Simulation summary

[DFT-PBEsol] (100)-oriented BaFe₂P₂ surface (I4/mmm), 7.6 Å thick layer (remark: doubtful): γ_surf = 1.73 J m-2
[PET-OMAD-S+D3(BJ) (machine-learned potential)] (101̄0)-oriented wurtzite cadmium sulfide surface, 14.3 Å thick layer: γ_surf = 0.61 J m-2